Simulation summary

## antifluorite magnesium germanide (Fm3̄m, cubic)
r2SCAN+rVV10 results
total (electronic + ionic) dielectric constant: 19.3
lab value: static permittivity 21.7

## SnGeS₂ (Pmc2₁, orthorhombic)
r2SCAN+rVV10 results
calculated VBM–CBM gap: 1.05 eV

## TiPtGa intermetallic (P6₃/mmc, hexagonal)
r2SCAN+rVV10 results
plasma frequency maximized over polarization directions: 3.60 eV
largest minus smallest principal plasma frequency: 0.16 eV

## RhH₂ (rhodium dihydride) (P6₃mc, hexagonal)
r²SCAN results
highest zone-centre vibrational wavenumber excluding the longitudinal-optical (LO) shift: 1229 cm-1

## orthorhombic germanium monosulfide (Pnma, orthorhombic)
r2SCAN+D4 results
net magnetic moment μ: 0.00 μB/atom

## RbSc(SO₄)₂ (P3̄, trigonal)
r²SCAN results
total (electronic + ionic) dielectric constant: 7.1

## PbIn₂O₄ (lead indium oxide) (Fd3̄m, cubic)
r²SCAN results
volumetric mass density: 7.80 g/cm³
energy relative to the most stable decomposition products: 56 meV per atom
E_coh: 4.33 eV/atom

## Li7TlSe2 (I4/mmm)
r2SCAN+rVV10 results
width of the transparency window above the lowest plasmon: 0.47 eV
spectral width of the hyperbolic region: 1.38 eV
chroma: 20
CIE L*: 54
colour coordinate a*: -15
b* color value (+ yellow, − blue): -13